First-principles data

| Compound | Space group | Case | Theory | Remark | Result |
|---|---|---|---|---|---|
| Ti3C | R-3c | - | HSE06 hybrid DFT | without LO-TO splitting | top zone-centre optical mode 637 1/cm |
| TlAgI4 | I-4 | at 3 GPa | DFT-LDA | - | calculated energy gap 0.37 eV |